DFT results

## cleavage of CO2* into CO* and O* on Ru(10-15) with 8.9 CO per nm² preadsorbed, supercell area of 1.35 nm²
rev-vdW-DF2 results
remark: this method missed its lab check on clean surfaces' barriers; the layer rearranges into a higher form than its reference, and a lower one may exist; the search may have missed a lower arrangement of the layer; any barrier to entering the layer is left out
transition-state level on the energy profile, with the gas-phase reactant as zero: 0.29 eV

## reaction MoCp(CO)2(NO)* → Mo(cyclo[CCHCHCHCH])(CO)2(NO)* + H* on Mo(110) precovered with 4.6 NH per nm², supercell area of 1.75 nm²
rev-vdW-DF2 results
remark: this method missed its lab check on clean surfaces' barriers; the barrier may be far too high, as the path may not begin at the reactant's lowest pose
transition-state level on the energy profile, with the gas-phase reactant as zero: -4.19 eV
transition-state energy relative to that on the clean surface, both referenced to the gas phase: -0.05 eV